{"compound": "Ni6PtSb", "space_group": "Fm-3m", "method": "r²SCAN", "DOS(EF) [per eV per atom]": 0.80}
{"compound": "Ba4P2O", "space_group": "I4mm, no. 107", "method": "r2SCAN+rVV10", "electron effective mass for density of states calculations [m_e]": 0.35, "conduction-band effective DOS at room temperature [per cm³]": 5.2e+18, "energy separation between the two lowest conduction bands [eV]": 0.52, "effective mass (holes) [m_e]": 0.48, "mdh* [m_e]": 0.98, "NV (300 K) [per cm³]": 2.4e+19}
{"compound": "Hf2TiGa", "space_group": "P4/mmm", "method": "r²SCAN", "remark": "metallic, and in good metals electrons carry most of the heat", "electronic thermal conductivity at room temperature from the Wiedemann–Franz law (PBEsol) [W m⁻¹ K⁻¹]": 22, "bulk-to-shear modulus ratio": 1.79, "longitudinal sound velocity vL [km s⁻¹]": 4.21, "vt [km s⁻¹]": 2.38, "average sound speed v_avg [km s⁻¹]": 2.65, "ΘD [K]": 298, "minimum lattice thermal conductivity κ_min [W m⁻¹ K⁻¹]": 0.71}
{"compound": "K2UBr5", "space_group": "Pnma, no. 62", "method": "r2SCAN+U", "avg. Bader charge (K) [e]": 0.86, "avg. Bader charge (U) [e]": 2.03, "avg. Bader charge (Br) [e]": -0.75}